rev-vdW-DF2 gives Se-site Sb (SbSe) (site 1 of 6) in monoclinic PdTaNbSe6 [Cm, no. 8] (sublattice concentration 1/30) a density of states within about 0.4 eV of the Fermi energy of 0.275 states/eV per atom.